According to r²SCAN+rVV10, a Cs$_{3}$BiTe$_{3}$(001) slab (space group C2/c) has a surface energy γ of 0.17 J/m2.
At the HSE level, NdIrTe (space group F$\bar{4}$3m) (remark: 4f levels left out) shows a calculated direct band gap of 0.31 eV.
According to GGA-PBEsol, Mg2NiCuGeP (space group Pmm2) has a compression modulus of 97 GPa.
At the Boltzmann equation in r²SCAN level, Ba$_{4}$GeAs$_{4}$ (space group P$\bar{4}$3n) (temperature: 300) shows a mean κ$_{lat}$ at T = 300 K obtained by solving the phonon Boltzmann equation with r2SCAN force constants of 1.26 W/mK, a minimum over directions of the lattice thermal conductivity κ$_{l}$ at 300 K from r2SCAN Boltzmann transport of 1.26 W/mK, a lattice thermal conductivity anisotropy ratio κ$_{max}$/κ$_{min}$ at 300 K (BTE, r2SCAN) of 1.00 and a mean relative phonon linewidth at 300 K (r2SCAN) of 2.2 %.
According to r²SCAN+rVV10, Se$_{11}$S (space group C2) has a density of 4.67 g/cm³, an energy relative to competing phases of 6 meV/atom and a cohesive energy E$_{c}$ of 2.73 eV/atom.
According to r²SCAN, Li$_{8}$Cu$_{16}$GaSi$_{7}$ (space group Fm$\bar{3}$m) has a compression modulus of 115 GPa.
At the r²SCAN level, Ta$_{2}$WRu (space group Fm$\bar{3}$m) shows a density of 16.56 g/cm³, an energy relative to competing phases of -17 meV/atom, a cohesive energy E$_{c}$ of 7.87 eV/atom and a DOS(E$_{F}$) of 0.25 per eV per atom.
At the HSE level, VSiO$_{3}$ (space group R$\bar{3}$) (temperature: 600) (remark: without scattering by spins) shows a highest principal lattice thermal conductivity at 600 K from the Peierls–Boltzmann equation with the HSE06 hybrid functional of 14.14 W/mK, a directionally averaged lattice thermal conductivity κ$_{L}$ of the isotopically pure crystal at 600 K from the HSE06 phonon BTE of 13.76 W/mK, a 600 K lattice thermal conductivity (LTC) along a from the Peierls–Boltzmann equation using HSE06 of 14.14 W/mK, a lattice thermal conductivity along the b axis at 600 K from the Boltzmann transport equation with HSE06 of 14.14 W/mK and a HSE06 lattice thermal conductivity κ$_{lat}$ in the c direction at 600 K from the phonon Boltzmann equation of 12.94 W/mK.
At the r²SCAN level, Ca$_{5}$Zr$_{3}$Nb$_{2}$C$_{4}$O$_{6}$ (space group R$\bar{3}$m) shows a density of 5.21 g/cm³, an energy relative to competing phases of 50 meV/atom, a cohesive energy E$_{c}$ of 6.62 eV/atom and a DOS(E$_{F}$) of 0.16 per eV per atom.
According to G0W0 with spin-orbit coupling, ScRh(BO$_{3}$)$_{2}$ (space group R$\bar{3}$) has a calculated E$_{g}$ of 3.93 eV.
According to r²SCAN+rVV10, CuAu-type MgIn has an ω$_{p}$ (E ∥ a) of 9.69 eV, a plasma energy along the b direction of 9.69 eV, a c-axis plasma frequency of 9.13 eV and a ħω_p (largest principal component) of 9.69 eV.
At the r²SCAN level, a HgHf$_{2}$Zr$_{3}$Ta$_{2}$O$_{16}$(21$\bar{1}$) slab (space group P1) shows a surface energy γ of 1.04 J/m2.
At the r²SCAN level, ZrSn$_{2}$O$_{6}$ (space group Cmmm) shows a modulus of elasticity in tension of 254 GPa.
According to r²SCAN+rVV10, AgScTe2 (space group P-3m1) has a rigidity modulus of 23 GPa and a modulus of elasticity in tension of 61 GPa.
According to r²SCAN, TiSn2GeO6 (space group R3m) has a magnetic moment of 0.00 Bohr magnetons per atom.
According to r²SCAN, PbLa$_{2}$O$_{5}$ (space group Pnma) has a compression modulus of 110 GPa.
According to r²SCAN, Zn$_{3}$As$_{2}$ (space group C2/c) has a magnetic moment of 0.00 Bohr magnetons per atom.
At the r²SCAN+U level, Ta$_{2}$V$_{4}$O$_{9}$ (space group P3c1) shows a magnetic moment of 0.00 Bohr magnetons per atom.
According to r²SCAN, BaSrBiZnO$_{6}$ (space group F$\bar{4}$3m) (remark: the magnetic order is undecided) has a max. atomic moment of 0.10 Bohr magnetons, a spontaneous magnetization of 0.05 T and a Fermi-level spin polarization magnitude of 43 %.
At the r²SCAN level, LiLaPt$_{2}$O$_{4}$ (space group P4$_{2}$/mmc) shows a compression modulus of 150 GPa.
According to r²SCAN, Y2GaSi2 (space group Immm) has a rigidity modulus of 53 GPa and a modulus of elasticity in tension of 132 GPa.
According to r²SCAN, MgZnSiO$_{4}$ (space group R3) has a formation energy from the elements of -2.65 eV/atom.
According to GGA-PBEsol, Ta3Ge (space group P42/n) has a rigidity modulus of 82 GPa and a modulus of elasticity in tension of 219 GPa.
According to MPB, on r²SCAN with the gap of HSE06, SnTa2O6 (space group P4) has a minimum waveguide pitch (two guides, λ = 532 nm) of 741 nm.
According to G0W0@r²SCAN, ZrYBaN3 (space group C2/c, no. 15) has a calculated direct–fundamental quasiparticle gap difference (G₀W₀, electron–hole interaction neglected) of 0.05 eV.
At the Boltzmann equation in the hybrid HSE06 level, Sr$_{3}$PbHf$_{4}$Ge$_{4}$O$_{20}$ (space group C2) (temperature: 300) shows a mean relative phonon linewidth at 300 K (HSE06) of 3.6 % and a HSE06 BTE fraction of phonon thermal conductivity arising from intermode tunneling at 300 K of 40.62 %.
At the r²SCAN+rVV10 level, In$_{2}$Sn$_{3}$Bi$_{2}$ (space group Pnnm) shows a volume of 28.6 Å^3/atom.
At the r²SCAN+D4 level, 1T-PtTe$_{2}$ shows a compression modulus of 54 GPa.
According to r²SCAN, Ag$_{2}$MgGeS$_{4}$ (space group I$\bar{4}$) has a formation energy from the elements of -0.65 eV/atom.
At the HSE level, SrZn$_{2}$TiTaN$_{5}$ (space group Cc) shows a magnetic moment of 0.00 Bohr magnetons per atom.
According to r²SCAN+rVV10, ordered Cd$_{0.5}$Zn$_{0.5}$Te (space group P$\bar{4}$m2) has a volume of 31.2 Å^3/atom.
At the a fit to the RPA's screening (on r²SCAN's bands) level, ZnTe (space group P6$_{4}$22) shows a range-separation parameter of 1.21 Å⁻¹.